formula, symmetry, system, functional, result
BiLaPd6, #123, "(001) face, top layer 2 Pd, then LaPd", DFT-r2SCAN, work function 4.77 eV
K4Mo2O6S2·3H2O, #15, "(10-1) face, top layer half a plane of O, then half a plane of H, half a plane of O, O, H, half a plane of H, MoO, H, half a plane of O and K", DFT-r2SCAN, surface energy 0.30 J/m2